* a Zn vacancy near the interface of amorphous Al2O3 on ZnO(11-20), 2.3 Å into the ZnO from interface 1: HSE06 (remark: one site in one model; shallow levels aren't counted; the defect moves or rebonds away from this site) preferred charge state in the p-type limit (Fermi level at the ZnO VBM) 2 e, stable charge state for the Fermi level at the ZnO conduction band minimum -2 e